MgSc3B4H in #156; r²SCAN; computed band gap 0.00 eV
Sc4SeS4 in #12; r²SCAN; mean atomic volume 20.3 Å³/atom
YLuS3 in #62; r2SCAN+rVV10; formation energy -2.36 eV atom⁻¹
Cs9Rb10InN60 in #1; r2SCAN+rVV10; density 3.25 g/cm³; energy relative to competing phases 27 meV/atom; atomization energy per atom 4.03 eV atom⁻¹